When the transition state of the gas-phase reaction Ru(chd)(CO)2 + Si(NH2)4 → RuH(NHSi(NH2)3)(chd)(CO)2 (singlet path; second reactant: a molecular model of an amino group; surface modeled: silicon nitride; chd: 1,3-cyclohexadiene) is calculated with ωB97X-D3(BJ), the bond-breaking H···N distance is 1.63 Å, the H-N Mayer bond order (breaking bond) is 0.23, the bond-forming Ru···H distance is 1.59 Å, the Mayer bond order (MBO) of the Ru–H bond being formed is 0.62, the bond-forming Ru···N distance is 2.15 Å and the Mayer bond order (MBO) of the Ru–N bond being formed is 0.55.

When the transition state of the gas-phase addition WOF4 + N2H4 → W(NH2NH)(OH)F4 (singlet path) is calculated with ωB97X-D3(BJ), the bond-breaking H···N distance is 1.33 Å, the H-N Mayer bond order (breaking bond) is 0.38, the bond-forming W···N distance is 2.17 Å, the Mayer bond order (MBO) of the W–N bond being formed is 1.21, the bond-forming H···O distance is 1.20 Å and the Mayer bond order (MBO) of the H–O bond being formed is 0.52.

We ran ωB97X-D3(BJ) on the transition state of the gas-phase reaction Si(CH3)3(N(CH3)2) + Si(OH)2(OSiH3)2 → Si(CH3)3(OSi(OH)(OSiH3)2) + HN(CH3)2 (singlet path; second reactant: a molecular model of a geminal silanol; surface modeled: silica) and found that its bond-forming H···N distance is 1.04 Å and its Mayer bond order (MBO) of the H–N bond being formed is 0.84.

When the product complex of the gas-phase reaction Mo(N(CH3)2)4 + HOSiH2OSiH2OH → Mo(OSiH2OSiH2OH)(N(CH3)2)3 + HN(CH3)2 (singlet; second reactant: a molecular model of a pair of neighbouring silanols; surface modeled: silica) is calculated with ωB97X-D3(BJ), the r(H–N) for the bond made in the reaction is 1.01 Å and the Mayer bond index of the H-N bond that the reaction creates is 0.95.

We ran ωB97X-D3(BJ) on the gas-phase reaction H2O + Si(NH2)4 → NH3 + Si(OH)(NH2)3 (second reactant: a molecular model of an amino group; surface modeled: silicon nitride) and found that its H–N internuclear separation for the new bond in the first-listed product is 1.01 Å, its Mayer bond index for the H-N bond formed in the first product is 1.00, its length of the new silicon–oxygen bond in the second reaction product is 1.65 Å, its Mayer bond order of the new Si-O bond in the second product is 1.21 and its Hirshfeld charge at the Si center of the second product is 0.48 e.

We ran ωB97X-D3(BJ) on the gas-phase reaction HN(CH3)2 + cyclo[OSiH2OSiH2] → CH3N(CH3)SiH2OSiH2OH (second reactant: a molecular model of a siloxane ring of two Si; surface modeled: silica) and found that its length of the first reactant's hydrogen–nitrogen bond undergoing reaction is 1.01 Å, its H–N Mayer bond order in the first reactant (reacting bond) is 0.98, its d(Si–O) of the reacting bond in the second reactant is 1.68 Å, its Mayer bond order of the reacting Si-O bond in the second reactant is 1.06 and its Hirshfeld charge of the reacting Si atom in the second reactant is 0.5 e.

When the product complex of the gas-phase reaction HN(CH3)2 + Si(OH)3(Si(OH)3) → SiH(OH)3 + Si(OH)3(N(CH3)2) (singlet; second reactant: a molecular model of an oxygen vacancy, which is an Si-Si bond; surface modeled: silica) is calculated with ωB97X-D3(BJ), the length of the H–N bond that is cleaved in the reaction is 2.86 Å, the Mayer bond order of the H–N bond broken in the reaction is 0.00, the breaking Si–Si bond length is 3.86 Å, the Si–Si Mayer bond order (breaking bond) is 0.00, the r(H–Si) for the bond made in the reaction is 1.47 Å and the Mayer bond index of the H-Si bond that the reaction creates is 0.95.

When the transition state of the gas-phase reaction HN(CH3)2 + Si(OH)(OSiH3)3 → H2O + Si(OSiH3)3(N(CH3)2) (singlet path, step 2 of 2; second reactant: a molecular model of a lone silanol; surface modeled: silica) is calculated with ωB97X-D3(BJ), the length of the H–N bond that is cleaved in the reaction is 1.16 Å, the Mayer bond order of the H–N bond broken in the reaction is 0.60, the length of the Si–O bond that is cleaved in the reaction is 2.71 Å, the Mayer bond order of the Si–O bond broken in the reaction is 0.05, the r(H–O) for the bond made in the reaction is 1.36 Å and the Mayer bond index of the H-O bond that the reaction creates is 0.40.

We ran ωB97X-D3(BJ) on the transition state of the gas-phase reaction C6H5NH2 + Si(CH3)(OSiH3)3 → CH4 + Si(OSiH3)3(NHC6H5) (singlet path; second reactant: a molecular model of a methyl; surface modeled: a low-k organosilicate) and found that its bond-breaking H···N distance is 1.23 Å, its H-N Mayer bond order (breaking bond) is 0.44, its bond-breaking Si···C distance is 2.26 Å, its Si-C Mayer bond order (breaking bond) is 0.66, its bond-forming H···C distance is 1.47 Å and its Mayer bond order (MBO) of the H–C bond being formed is 0.41.

When the transition state of the gas-phase reaction HN(CH3)2 + Si(CH3)(OSiH3)3 → CH4 + Si(OSiH3)3(N(CH3)2) (singlet path; second reactant: a molecular model of a methyl; surface modeled: a low-k organosilicate) is calculated with ωB97X-D3(BJ), the bond-breaking H···N distance is 1.16 Å, the H-N Mayer bond order (breaking bond) is 0.54, the bond-breaking Si···C distance is 2.54 Å, the Si-C Mayer bond order (breaking bond) is 0.51, the bond-forming H···C distance is 1.58 Å and the Mayer bond order (MBO) of the H–C bond being formed is 0.41.

When the transition state of the gas-phase reaction Ti(N(CH3)2)4 + cyclo[NHSiH2NHSiH2] → Ti(cyclo[NSiH2NHSiH2])(N(CH3)2)3 + HN(CH3)2 (singlet path; second reactant: a molecular model of a silazane ring of two Si; surface modeled: silicon nitride) is calculated with ωB97X-D3(BJ), the bond-forming H···N distance is 1.36 Å and the Mayer bond order (MBO) of the H–N bond being formed is 0.36.

We ran ωB97X-D3(BJ) on the gas-phase reaction Hf(MeCp)2(CH3)2 + Si(NH2)4 → Hf(NHSi(NH2)3)(MeCp)(CH3)2 + MeCpH (second reactant: a molecular model of an amino group; surface modeled: silicon nitride; MeCpH: 1-methylcyclopentadiene) and found that its d(H–N) of the reacting bond in the second reactant is 1.01 Å and its Mayer bond order of the reacting H-N bond in the second reactant is 0.95.

We ran ωB97X-D3(BJ) on the transition state for the gas-phase addition reaction MoO2Cl2 + NH3 → Mo(NH2O)(OH)Cl2 (on the triplet potential energy surface) and found that its bond-breaking H···N distance is 1.04 Å, its H-N Mayer bond order (breaking bond) is 0.90, its bond-forming H···O distance is 1.71 Å, its Mayer bond order (MBO) of the H–O bond being formed is 0.11, its bond-forming N···O distance is 1.64 Å and its Mayer bond order (MBO) of the N–O bond being formed is 0.66.

We ran ωB97X-D3(BJ) on the gas-phase reaction Mo(CO)5 + cyclo[NHSiH2NHSiH2] → MoH(cyclo[NSiH2NHSiH2])(CO)5 (second reactant: a molecular model of a silazane ring of two Si; surface modeled: silicon nitride) (remark: a structure keeps a stray imaginary mode) and found that its d(H–N) of the reacting bond in the second reactant is 1.00 Å and its Mayer bond order of the reacting H-N bond in the second reactant is 0.96.

We ran ωB97X-D3(BJ) on the gas-phase addition MoOCl4 + N2H4 → Mo(NH2NH)(OH)Cl4 and found that its H–N distance in the product (broken bond) is 4.14 Å, its Mayer bond index for the cleaved H-N bond in the product is 0.00, its new Mo–N bond length in the product is 2.05 Å, its Mo–N Mayer bond order in the product (new bond) is 1.53, its new H–O bond length in the product is 0.97 Å and its H–O Mayer bond order in the product (new bond) is 0.91.

When the transition state for C6H5NH2 + cyclo[NHSiH2NHSiH2] → C6H5NHSiH2NHSiH2NH2 in the gas phase (singlet path; second reactant: a molecular model of a silazane ring of two Si; surface modeled: silicon nitride) is calculated with ωB97X-D3(BJ), the bond-breaking H···N distance is 1.17 Å, the H-N Mayer bond order (breaking bond) is 0.60, the bond-breaking Si···N distance is 2.18 Å, the Si-N Mayer bond order (breaking bond) is 0.49, the bond-forming H···N distance is 1.45 Å and the Mayer bond order (MBO) of the H–N bond being formed is 0.34.

We ran ωB97X-D3(BJ) on the gas-phase reaction C6H5NH2 + Si(OH)(OSiH3)3 → H2O + Si(OSiH3)3(NHC6H5) (second reactant: a molecular model of a lone silanol; surface modeled: silica) and found that its length of the first reactant's hydrogen–nitrogen bond undergoing reaction is 1.01 Å, its H–N Mayer bond order in the first reactant (reacting bond) is 0.98, its d(Si–O) of the reacting bond in the second reactant is 1.63 Å, its Mayer bond order of the reacting Si-O bond in the second reactant is 1.34 and its Hirshfeld charge of the reacting Si atom in the second reactant is 0.61 e.

We ran ωB97X-D3(BJ) on the transition state of the gas-phase addition Ta((CH3)3CN)(N(CH3)2)3 + N2H4 → Ta((CH3)3CNH)(N(CH3)2)3(NH2NH) (singlet path) and found that its bond-breaking H···N distance is 1.35 Å, its H-N Mayer bond order (breaking bond) is 0.40, its bond-forming Ta···N distance is 2.31 Å, its Mayer bond order (MBO) of the Ta–N bond being formed is 0.63, its bond-forming H···N distance is 1.26 Å and its Mayer bond order (MBO) of the H–N bond being formed is 0.41.

We ran ωB97X-D3(BJ) on the transition state of the gas-phase reaction Ru(tmm)(CO)2 + SiH3NHSiH3 → RuH(N(SiH3)2)(tmm)(CO)2 (singlet path; second reactant: a molecular model of an imide bridge; surface modeled: silicon nitride; tmm: trimethylenemethane) and found that its bond-breaking H···N distance is 1.77 Å, its H-N Mayer bond order (breaking bond) is 0.12, its bond-forming Ru···H distance is 1.59 Å, its Mayer bond order (MBO) of the Ru–H bond being formed is 0.63, its bond-forming Ru···N distance is 2.15 Å and its Mayer bond order (MBO) of the Ru–N bond being formed is 0.49.

When the gas-phase reaction NH3 + cyclo[OSiH2OSiH2] → NH2SiH2OSiH2OH (second reactant: a molecular model of a siloxane ring of two Si; surface modeled: silica) is calculated with ωB97X-D3(BJ), the length of the first reactant's hydrogen–nitrogen bond undergoing reaction is 1.01 Å, the H–N Mayer bond order in the first reactant (reacting bond) is 1.00, the d(Si–O) of the reacting bond in the second reactant is 1.68 Å, the Mayer bond order of the reacting Si-O bond in the second reactant is 1.06 and the Hirshfeld charge of the reacting Si atom in the second reactant is 0.5 e.

When the transition state for the gas-phase addition reaction MoOCl3 + NH3 → Mo(NH2)(OH)Cl3 (doublet reaction channel) is calculated with ωB97X-D3(BJ), the bond-breaking H···N distance is 1.54 Å, the H-N Mayer bond order (breaking bond) is 0.23, the bond-forming Mo···N distance is 2.08 Å, the Mayer bond order (MBO) of the Mo–N bond being formed is 0.80, the bond-forming H···O distance is 1.12 Å and the Mayer bond order (MBO) of the H–O bond being formed is 0.60.

When the transition state of the gas-phase silylation Mo(N(CH3)2)4 + SiH4 → Mo(N(CH3)2)3(SiH3) + HN(CH3)2 (singlet path) is calculated with ωB97X-V, the bond-forming H···N distance is 1.34 Å and the Mayer bond order (MBO) of the H–N bond being formed is 0.30.

When the transition state of the gas-phase silylation SiH(N(CH3)2)3 + SiH4 → CH3N(CH3)SiH(SiH3)N(CH3)CH3 + HN(CH3)2 (singlet path) is calculated with ωB97X-D3(BJ), the bond-forming H···N distance is 1.06 Å and the Mayer bond order (MBO) of the H–N bond being formed is 0.77.

When the transition state of the gas-phase reaction Mo(CO)5 + Si(NH2)(OSiH3)3 → MoH(NHSi(OSiH3)3)(CO)5 (singlet path; second reactant: a molecular model of an amino group on oxide; surface modeled: silicon oxynitride) is calculated with ωB97X-D3(BJ), the bond-breaking H···N distance is 1.68 Å, the H-N Mayer bond order (breaking bond) is 0.16, the bond-forming Mo···H distance is 1.70 Å, the Mayer bond order (MBO) of the Mo–H bond being formed is 0.55, the bond-forming Mo···N distance is 2.21 Å and the Mayer bond order (MBO) of the Mo–N bond being formed is 0.51.

We ran ωB97X-D3(BJ) on the addition reaction MoO2I2 + NH3 → MoO(NH2)(OH)I2 in the gas phase and found that its H–N distance in the product (broken bond) is 4.20 Å, its Mayer bond index for the cleaved H-N bond in the product is 0.00, its new Mo–N bond length in the product is 1.91 Å, its Mo–N Mayer bond order in the product (new bond) is 1.29, its new H–O bond length in the product is 0.96 Å and its H–O Mayer bond order in the product (new bond) is 0.94.

We ran ωB97X-D3(BJ) on the product complex of the gas-phase protolysis Cu(Me-amd) + HI → CuI + HMe-amd (singlet; HMe-amd: N,N'-dimethylacetamidine, Me-amd: N,N'-dimethylacetamidinate) and found that its r(H–N) for the bond made in the reaction is 1.00 Å and its Mayer bond index of the H-N bond that the reaction creates is 0.98.

When the prereactive complex for Ru(C6H6)(g) + Si(NH2)4(g) → RuH(NHSi(NH2)3)(C6H6)(g) (triplet; second reactant: a molecular model of an amino group; surface modeled: silicon nitride) is calculated with ωB97X-D3(BJ), the length of the H–N bond that is cleaved in the reaction is 1.01 Å, the Mayer bond order of the H–N bond broken in the reaction is 0.93, the r(Ru–H) for the bond made in the reaction is 2.70 Å, the Mayer bond index of the Ru-H bond that the reaction creates is 0.00, the r(Ru–N) for the bond made in the reaction is 2.24 Å and the Mayer bond index of the Ru-N bond that the reaction creates is 0.35.

We ran ωB97X-D3(BJ) on the transition state of the gas-phase reaction Mo(CO)5 + Si(NH2)4 → MoH(NHSi(NH2)3)(CO)5 (singlet path; second reactant: a molecular model of an amino group; surface modeled: silicon nitride) and found that its bond-breaking H···N distance is 1.73 Å, its H-N Mayer bond order (breaking bond) is 0.18, its bond-forming Mo···H distance is 1.69 Å, its Mayer bond order (MBO) of the Mo–H bond being formed is 0.56, its bond-forming Mo···N distance is 2.21 Å and its Mayer bond order (MBO) of the Mo–N bond being formed is 0.55.

We ran ωB97X-D3(BJ) on the gas-phase reaction MoF6 + cyclo[NHSiH2NHSiH2] → Mo(cyclo[NSiH2NHSiH2])F5 + HF (second reactant: a molecular model of a silazane ring of two Si; surface modeled: silicon nitride) (remark: a structure keeps a stray imaginary mode) and found that its d(H–N) of the reacting bond in the second reactant is 1.00 Å and its Mayer bond order of the reacting H-N bond in the second reactant is 0.96.

When the transition state of the gas-phase protolysis Rh(Me-amd)(CO)2 + HCl → RhCl(CO)2 + HMe-amd (singlet path; HMe-amd: N,N'-dimethylacetamidine, Me-amd: N,N'-dimethylacetamidinate) is calculated with ωB97X-D3(BJ), the bond-forming H···N distance is 1.16 Å and the Mayer bond order (MBO) of the H–N bond being formed is 0.54.

When the transition state for the gas-phase addition reaction MoO2I2 + NH3 → Mo(NH2O)(OH)I2 (on the triplet potential energy surface, elementary step 1 of 2) is calculated with ωB97X-D3(BJ), the length of the H–N bond that is cleaved in the reaction is 1.01 Å, the Mayer bond order of the H–N bond broken in the reaction is 0.97, the r(H–O) for the bond made in the reaction is 2.15 Å, the Mayer bond index of the H-O bond that the reaction creates is 0.00, the r(N–O) for the bond made in the reaction is 4.14 Å and the Mayer bond index of the N-O bond that the reaction creates is 0.00.

We ran ωB97X-D3(BJ) on the gas-phase reaction C6H5NH2 + Si(CH3)(OSiH3)3 → CH4 + Si(OSiH3)3(NHC6H5) (second reactant: a molecular model of a methyl; surface modeled: a low-k organosilicate) and found that its length of the first reactant's hydrogen–nitrogen bond undergoing reaction is 1.01 Å, its H–N Mayer bond order in the first reactant (reacting bond) is 0.98, its d(Si–C) of the reacting bond in the second reactant is 1.84 Å, its Mayer bond order of the reacting Si-C bond in the second reactant is 1.22 and its Hirshfeld charge of the reacting Si atom in the second reactant is 0.57 e.